First-principles data

Within r2SCAN+D3(BJ), an I substitutional on Te (site 8 of 8) in ordered W0.75Mo0.25Te2 (space group Pm, monoclinic) (1-in-16 replacement) is found to have a DOS near EF (about ±0.4 eV) of 0.255 states/eV per atom. Within r2SCAN, ThFe2 (space group Fd-3m, cubic) is found to have a DOS near EF (about ±0.4 eV) of 1.107 states/eV per atom, a DOS spin polarization near EF of -28.19 % and a maximum local spin moment of 2.539 μB. Ag substituting for Au in beta-Ti3Au (space group Pm-3n) (25% Ag) was studied in r2SCAN+rVV10, where its DOS near EF (about ±0.4 eV) equals 1.032 states/eV per atom. Within PBEsol, TaSiC2 (space group P3m1, trigonal) ((0001) biaxial strain ε∥ = +1.5%, ordered-cell indexing) is found to have a DOS near EF (about ±0.4 eV) of 0.248 states/eV per atom. Within PBE, MgZn3 (space group P63/mmc) is found to have a DOS near EF (about ±0.4 eV) of 0.269 states/eV per atom. Within r2SCAN, a neutral vacant W site in NbWS3Se (space group P3m1, trigonal) (24-atom supercell) is found to have a DOS near EF (about ±0.4 eV) of 0.607 states/eV per atom. Within LDA, hexagonal Pd2Ge (space group P-62m) is found to have a DOS near EF (about ±0.4 eV) of 0.249 states/eV per atom. Within PBE, Ti4CS (space group F222, orthorhombic) is found to have a DOS near EF (about ±0.4 eV) of 0.710 states/eV per atom. Within r2SCAN+rVV10, RhCu2Al2 (space group R3m, rhombohedral) is found to have a DOS near EF (about ±0.4 eV) of 0.443 states/eV per atom. Within vdW-DF-cx, the (100) surface of PtNiGe2 (space group Pmn21) (3.6 Å film) is found to have a DOS near EF (about ±0.4 eV) of 0.476 states/eV per atom. δ-Pd2Al3 (space group P-3m1) was studied in LDA, where its DOS near EF (about ±0.4 eV) equals 0.242 states/eV per atom. Within rSCAN, an O substitutional on N in Hf3AlN (space group Cmcm, orthorhombic) (1-in-6 replacement) is found to have a DOS near EF (about ±0.4 eV) of 0.438 states/eV per atom. Within PBEsol, S substituting for N (site 3 of 4) in WMoN2 (space group P3m1) (under -1.6% of biaxial strain in the (0001) plane, 25% S) is found to have a DOS near EF (about ±0.4 eV) of 0.532 states/eV per atom. Within r2SCAN, Sc5Ta5Ge6 (space group Pm, monoclinic) is found to have a DOS near EF (about ±0.4 eV) of 0.572 states/eV per atom. Within PBE, Fe (space group I4/mmm, tetragonal) is found to have a DOS near EF (about ±0.4 eV) of 1.271 states/eV per atom and a maximum local spin moment of 1.589 μB. As measured, Fe (γ (fcc)) has an ordered moment of 0.7 μB (for Fe, precipitates in fcc copper, 1.5-4.6 K, neutron diffraction). Within PBEsol, TiMo7 (space group Cmmm) is found to have a DOS near EF (about ±0.4 eV) of 0.540 states/eV per atom. A neutral vacant Ru site (next to 4 Al, 3 Nb and 1 Ti) in TiNbRu4Al2 (space group R-3m, rhombohedral) (32-atom supercell) was studied in PBE (remark: doubtful: the average over energy may be far from the value at the Fermi level itself, and can even change the other way), where its DOS near EF (about ±0.4 eV) equals 0.518 states/eV per atom. TaMo2SnSe4S4 (space group P3m1) was studied in PBE, where its DOS near EF (about ±0.4 eV) equals 0.322 states/eV per atom. A Hg substitutional on Al in MgAlB4 (space group Immm, orthorhombic) (1-in-4 replacement) was studied in LAK, where its DOS near EF (about ±0.4 eV) equals 0.150 states/eV per atom. Within PBE, ordered Sr0.75Ca0.25Mg2 (space group P3m1, trigonal) (remark: doubtful) is found to have a DOS near EF (about ±0.4 eV) of 0.770 states/eV per atom. C15 ZrFe2 (space group Fd-3m) was studied in PBEsol, where its DOS near EF (about ±0.4 eV) equals 0.950 states/eV per atom, its DOS spin polarization near EF equals -13.14 % and its maximum local spin moment equals 1.745 μB. In experiments on it, the ordered moment is 1.56 μB (MgCu2 type, for Fe). Within LDA, A15 Mo3Ir is found to have a DOS near EF (about ±0.4 eV) of 1.120 states/eV per atom. A neutral vacant Si site in orthorhombic PtSi (space group Pnma, orthorhombic) (32-atom supercell) was studied in r2SCAN, where its DOS near EF (about ±0.4 eV) equals 0.218 states/eV per atom. Li4Ag2PbBi (space group R3m, rhombohedral) was studied in LDA, where its DOS near EF (about ±0.4 eV) equals 0.199 states/eV per atom. Mo substituting for W (next to 2 C and 4 N) in Nb2W2CN3 (space group Pm) (1 in 6) was studied in r2SCAN+rVV10, where its DOS near EF (about ±0.4 eV) equals 0.213 states/eV per atom. A Ta substitutional on Zr (next to 3 C and 3 N) in Zr3CN2 (space group P-3m1, trigonal) (1-in-12 replacement) was studied in PBE, where its DOS near EF (about ±0.4 eV) equals 0.313 states/eV per atom. Neutral Mo on the Ta site in ordered Nb0.5Ta0.5Mo (space group I4/mmm, tetragonal) ((001)-oriented, in-plane biaxial strain of -3%, supercell size 32 atoms) was studied in PBEsol, where its DOS near EF (about ±0.4 eV) equals 0.608 states/eV per atom. Within rSCAN, a Fe substitutional on Pt in VPtS4 (space group P-3m1, trigonal) (1-in-4 replacement) is found to have a DOS near EF (about ±0.4 eV) of 0.471 states/eV per atom, a DOS spin polarization near EF of 44.08 %, a net spin magnetisation per cell of 5.995 μB and a maximum local spin moment of 1.930 μB. Neutral B in an interstitial position in La5Bi3 (space group P63/mcm, hexagonal) (32-atom supercell) was studied in PBE, where its DOS near EF (about ±0.4 eV) equals 1.012 states/eV per atom. A Ga substitutional on Ge in GeSb2Te4 (space group R-3m, rhombohedral) (1-in-4 replacement) was studied in rev-vdW-DF2, where its DOS near EF (about ±0.4 eV) equals 0.452 states/eV per atom. Within r2SCAN, Ga substituting for Fe (next to 4 Fe, 4 Ni and 4 Pt) in Fe3Pt2Ni3 (space group P-4m2) (16.7% Ga) is found to have a DOS near EF (about ±0.4 eV) of 0.655 states/eV per atom, a DOS spin polarization near EF of -60.70 %, a net spin magnetisation per cell of 21.26 μB and a maximum local spin moment of 3.229 μB. Si6C5Ge (space group Pmm2) was studied in SCAN, where its DOS near EF (about ±0.4 eV) equals 0.074 states/eV per atom.